DFT results

Within rev-vdW-DF2, an adlayer of cod on Si-terminated PtSi(011) (axes b < a < c) (1.58 nm² cell, cod: 1,5-cyclooctadiene) (remark: not checked against measurements; the surface itself rearranges; a forced packing, past saturation) is found to have a mean adsorption energy per adsorbate (negative if bound) (4.4 per nm²) of 0.15 eV.
Within LAK on r²SCAN geometries, an O atom (bonded to 1 In, 1 Ga and 1 Zn; 3.69 Å from the defect) at an O vacancy (charge +2; the missing O was bonded to 3 In; nearest metals In at 2.4 Å, In at 2.6 Å, In at 2.9 Å, Zn at 3.1 Å and In at 4.0 Å) in low-density a-InGaZnO4 (ρ = 4.75 g/cm³) (remark: such values missed their lab check; a learned potential made the glass) is found to have a quadrupole coupling C_Q of ¹⁷O of 4.58 MHz.
Within optB88-vdW//r²SCAN+rVV10, RuO4 adsorbed on a full inhibitor layer of trimethoxy(propyl)silane (bound by Si(nPr)(OMe)3 → SiC5H13O2* + CH3O*; 1.7 per nm²) on clean TiN(100) surface (1.78 nm² cell) (remark: not checked against measurements) is found to have a molecular adsorption energy (negative if bound) of -3.39 eV.
Within rev-vdW-DF2, B adatom on Ru(10-11) (remark: this method missed its lab check) is found to have a formation energy (against BH3(g) and H2(g)) of -2.23 eV.
Within r²SCAN+rVV10, Al,Ga-codoped m-Hf0.5Zr0.5O2 (P21/c), 6.25% Al and 6.25% Ga per cation site, compensating V_O on 3.12% of O sites (stress-free, one quasi-random Hf14Zr14Al2Ga2O62 cell) (remark: not checked against measurements; the polar phase is strongly distorted) is found to have an energy relative to the polar Pca21 phase of -39.1 meV per formula unit.
the surface step Rh(CH3)(PF3)2* + H* → Rh(PF3)2* + CH4* on the (111) face of rhodium was studied in r²SCAN+rVV10//rev-vdW-DF2 (remark: the same calculation in rev-vdW-DF2 missed its lab check; the slab's lower magnetic state isn't used), where its activation barrier from the separately adsorbed reactants equals 0.74 eV.
Within rev-vdW-DF2, the reaction Al(MeCp)Cl* → Al(MeCp)* + Cl* on Al/Sc-terminated Al3Sc(111) (remark: this method missed its lab check) is found to have an activation barrier from the adsorbed reactant of 0.06 eV.
PF3 adsorbed on the Al-terminated RuAl(100) surface was studied in detailed balance with unit sticking on RPBE//rev-vdW-DF2 (remark: the same calculation in rev-vdW-DF2 missed its lab check on binding energies; an adsorbate has partly split; some starts fell apart, so it may be short-lived), where its log10 of the desorption rate constant in s⁻¹ (200 °C) equals 2.8, its log10 of the desorption rate constant in s⁻¹ (300 °C) equals 5.1 and its log10 of the desorption rate constant in s⁻¹ (400 °C) equals 6.6.
Within LDA on r²SCAN+rVV10 geometries, a wurtzite-phase Al0.67Sc0.33N(0001) layer between two aluminum (111) contacts held at the same potential (8 cation planes thick, ordered alloy with zigzag chains of the rarer cation, fcc Al strained to fit the film, abrupt single-domain model, with 1/3 O added for each outermost cation at its top interface, polarized away from the top interface) (remark: not checked against measurements; an electrode reconstructed) is found to have an out-of-plane electric field in the film (negative if it opposes the polarization) of -4.7 MV/cm.
Fe on Ga's site next to interstitial H in beta-Ga2O3 (C2/m) (charge +1, spin 5/2, on the Ga site with 6 O at a mean 2.00 Å, about Cs symmetry, nucleus: Ga with 4 O at 1.83 to 1.85 Å, 3.31 Å from the atom with the most spin, mean of 2 alike) was studied in r²SCAN on HSE06 geometries, where its quadrupole coupling eQVzz/h of ⁶⁹Ga equals 14.6 MHz and its net spin on the atom (in its Voronoi cell) equals 0.007 electrons.
The vacancy–Ge complex (V_O–Ge_Si) in quartz (SiO2) (P3221, #154) (charge -1, spin 1/2, about C1 symmetry, nucleus: O with 1 Si at 1.58 Å and 1 Ge at 1.84 Å, 1.84 Å from the atom with the most spin) was studied in r²SCAN on HSE06 geometries (remark: a lower, rearranged state exists; in a test radical the isotropic part was over 25% off the all-electron value), where its isotropic ¹⁷O hyperfine coupling a equals -26.5 MHz and its axial ¹⁷O hyperfine coupling b (A∥ = a + 2b) equals -3.93 MHz.
Within HSE06 on r²SCAN geometries, an O atom (bonded to 2 In and 2 Zn; 3.49 Å from the defect) at interstitial H (charge -1; as a hydroxyl; nearest metals Zn at 2.2 Å, Zn at 2.3 Å, In at 2.5 Å, In at 2.6 Å and In at 2.6 Å) in amorphous indium zinc oxide with an atomic In:Zn ratio of 1:3 (remark: such values missed their lab check; a learned potential made the glass; it may ionize in a larger cell; metals trap two of the electrons, and in HSE06 such forms are almost never as stable as charge +1; includes a lasting rearrangement of the glass) is found to have a quadrupole coupling C_Q of ¹⁷O of 2.96 MHz.
Within ωB97M-V/SMD//B3LYP-D4, Si–Si bond breaking by HCl attack on Si(SiH3)F2-SiH3 in water (cluster model for Si) (3 further explicit waters, etchant at 1 mol/L, its parts already together, an alternative to the lowest path found, associative path) (remark: this method missed its lab check; rough, as a constrained structure stands in for a saddle) is found to have a Gibbs energy barrier at 25 °C (largest rise from the reactants or any minimum reached first) of 120.4 kJ/mol.
An In atom (neighbours O at 2.06, 2.11, 2.15, 2.22 and 2.25 Å; nearest metal Zn at 3.21 Å) in amorphous indium gallium zinc oxide with an atomic ratio of In:Ga:Zn = 3:1:2 (defect-free, quenched sample 5) was studied in r2SCAN (remark: not checked against measurements; a learned potential made the glass), where its initial-state In 1s binding-energy shift (relative to its element's mean in the defect-free film) equals 0.20 eV.
lutetium-doped wurtzite AlN (8.33% of cation sites) ((0001) film at 0% biaxial strain, one quasi-random Al44Lu4N48 cell) was studied in r2SCAN (remark: not checked against measurements), where its longitudinal sound speed along c at open circuit equals 9.41 km/s.
CH2NC* → CH2* + CN* on the N-terminated ε-TaN(10-11) surface was studied in rev-vdW-DF2 (remark: this method missed its lab check), where its activation barrier from the adsorbed reactant equals 0.96 eV.
Within B2GP-PLYP-D3(BJ)//ωB97X-D3(BJ), the gas-phase dissociative ionization e⁻ + GaMe(SiMe3) → GaMe + SiMe3⁺ + 2 e⁻ (remark: not checked against measurements) is found to have a thermochemical threshold energy at 0 K of 7.44 eV.
Butyltrihydroxysilane adsorbed on clean (110) surface of molybdenum (1.12 nm² cell) was studied in r²SCAN+rVV10, where its molecular adsorption energy (negative if bound) equals -2.02 eV.
Within B2GP-PLYP-D3(BJ)//ωB97X-D3(BJ), the gas-phase dissociative ionization e⁻ + cyclopentanone → C5H7O (SMILES O=C1[CH]CCC1) + H⁺ + 2 e⁻ (remark: this method's mean absolute error is over its lab check's limit) is found to have a thermochemical threshold energy at 0 K of 17.40 eV.
Within PBEsol, tetragonal HfO2 (P42/nmc) (clamped to the polar phase's (011) plane at +3% biaxial strain, in its own lowest orientation) (remark: the same calculation in r2SCAN+rVV10 missed its lab check; the tetragonal cell is distorted, and is tetragonal only on average) is found to have an energy relative to the polar Pca21 film of 50.5 meV per formula unit.
Within r²SCAN with HSE06 band edges, a Mn substitutional on Al (Mn_Al) in ordered In0.125Al0.875N (Cm, #8) (an ordered alloy, on the 4b site with 4 N neighbours at a mean 1.90 Å, with the pure elements as reservoirs) (remark: not checked against measurements) is found to have a formation energy with Fermi level in mid gap of 2.92 eV and a most stable charge with Fermi level in mid gap of 0.00 e.
Within HSE06, a Si monovacancy (V_Si) in zircon-type HfSiO4 (charge 0, spin 1, about C1 symmetry, nucleus: O with 1 Si at 1.63 Å and 2 Hf at 2.15 to 2.23 Å, 3.28 Å from the atom with the most spin) (remark: a lower, rearranged state exists; the state is in doubt) is found to have a principal ¹⁷O hyperfine value (smallest in size) of -0.25 MHz, a principal ¹⁷O hyperfine value (middle in size) of -0.27 MHz, a principal ¹⁷O hyperfine value (largest in size) of -4.25 MHz and a core-polarization part of the isotropic ¹⁷O hyperfine coupling of 0.87 MHz.
The reaction [C5H7O2]* + HfCl4 → Cl* + [C5H7O2]HfCl3 at a full inhibitor layer of acetylacetone (enol) (bound by Hacac + NH2* → C5H7O2* + NH3; 3.4 per nm²), less one molecule per cell, on amorphous Si3N4 with 4.3 NH2 and 4.3 NH per nm² (1.16 nm² cell, gas at 10 Pa) was studied in transition-state theory on r²SCAN+rVV10 (remark: not checked against measurements; an unconfirmed saddle; its edge-sharing tetrahedra may be unusually reactive; one patch of a glass that a learned potential made; the separated products may be too high; the slab has a lower form; with estimated vibrations), where its log10 of the net rate per site in s⁻¹, ignoring competing reactions (150 °C) equals -12.5, its log10 of the net rate per site in s⁻¹, ignoring competing reactions (250 °C) equals -7.8 and its log10 of the net rate per site in s⁻¹, ignoring competing reactions (350 °C) equals -6.4.
interstitial molecular O2 in amorphous In-Ga-Zn-O with In:Ga:Zn of 10:1:1 (at a site beside a void where it rests at charge 0 as a triplet O2 molecule, with O bonded to In at 2.64 Å, and O bonded to no metal, Fermi level at the conduction band minimum, against O2 gas) was studied in HISS (remark: a learned potential made the glass; not checked against measurements, and a related check on crystals missed; without dispersion; one site in one model; includes a lasting rearrangement of the glass), where its formation energy (charge -2) equals -0.75 eV.
Within transition-state theory on rev-vdW-DF2//r²SCAN+rVV10, the reaction Si3H8(g) → Si3H7* + H* (dissociative adsorption) at two bonded surface atoms (bare Si and bare Si) on otherwise H-passivated Si(110) surface (1.25 nm² cell) (remark: r2SCAN+rVV10 missed its lab check on barriers) is found to have a log10 of the rate of crossing the barrier in s⁻¹ (from the gas at 1 Torr, per free site, 400 °C) of 1.1, a log10 of the rate of crossing the barrier in s⁻¹ (from the gas at 1 Torr, per free site, 600 °C) of 0.9, a log10 of the rate of crossing the barrier in s⁻¹ (from the gas at 1 Torr, per free site, 800 °C) of 0.9, a log10 of the rate of crossing the barrier in s⁻¹ (from the gas at 1 Torr, per free site, 1000 °C) of 0.8, a log10 of the rate constant of crossing the barrier in s⁻¹ (from the adsorbed state, 400 °C) of 8.8 and a log10 of the rate constant of crossing the barrier in s⁻¹ (from the adsorbed state, 600 °C) of 9.5.
Within harmonic transition-state theory on r²SCAN+rVV10//rev-vdW-DF2, the elementary step O2* → 2O* on the Cu(111) surface (remark: the same calculation in rev-vdW-DF2 missed its lab check on barriers) is found to have a log10 of the forward rate constant in s⁻¹ (200 °C) of 12.0, a log10 of the forward rate constant in s⁻¹ (300 °C) of 12.2, a log10 of the forward rate constant in s⁻¹ (400 °C) of 12.4, a log10 of the backward rate constant in s⁻¹ (300 °C, per site at unit coverages) of -11.7 and a log10 of the reaction probability per collision from the gas (300 °C) of 0.0.
a pair of neutral N and Ti atoms in vacuum (lowest electronic state found, relative to the separate atoms) was studied in scalar-relativistic Hartree-Fock (remark: not checked against measurements), where its interaction energy (0.8 Å apart) equals 65.61 eV, its interaction energy (0.9 Å apart) equals 36.39 eV, its interaction energy (1 Å apart) equals 20.10 eV, its interaction energy (1.1 Å apart) equals 10.92 eV, its interaction energy (1.2 Å apart) equals 5.679 eV and its interaction energy (1.3 Å apart) equals 2.798 eV.
non-centrosymmetric orthorhombic ZrO2 (Pca2_1) with a cation-site Y fraction of 12.5%, a compensating O-site vacancy fraction of 3.12% and the dopants filling neighbouring cation sheets one at a time perpendicular to the a direction (stress-free, Zr28Y4O62 cell) was studied in r²SCAN+rVV10 (remark: the polar phase is strongly distorted), where its mean Bader charge of Y equals 2.25 e, its mean Bader charge of Zr equals 2.68 e and its mean Bader charge of O equals -1.36 e.
a single Re adatom on monolayer WSe2 (unreacted with the surface) was studied in r²SCAN+rVV10 (remark: this method missed its lab check; rests on an intact structure that is metastable against reacting with the surface), where its binding energy against the free atom (positive if bound) equals 0.80 eV.
Within optB88-vdW//rev-vdW-DF2, CH2CHC adsorbed on the Al-terminated Al3Ta(110) surface (remark: the same calculation in rev-vdW-DF2 missed its lab check) is found to have a formation energy (against CH4(g) and H2(g)) of 3.44 eV.
TaRhP (Pnma, #62) (r2SCAN structure, axes b < a < c) was studied in r2SCAN, where its product ρλ of resistivity and mean free path (constant mean free path, along a) equals 16.8 ×10⁻¹⁶ Ω m², its product ρλ of resistivity and mean free path (constant mean free path, along b) equals 15.5 ×10⁻¹⁶ Ω m², its product ρλ of resistivity and mean free path (constant mean free path, along c) equals 14.8 ×10⁻¹⁶ Ω m² and its product ρλ of resistivity and mean free path (constant mean free path, from the conductivity's mean over directions) equals 15.7 ×10⁻¹⁶ Ω m².
one Pb atom on free-standing monolayer 1H-MoS2 with two neighbouring S vacancies in the upper face was studied in rev-vdW-DF2 on r²SCAN+rVV10 geometries (remark: not checked against measurements; assumes that the spin changes freely), where its barrier to pass through the sheet from where it lands (from above) equals 6.17 eV and its barrier to pass through the sheet from where it lands (from below) equals 4.81 eV.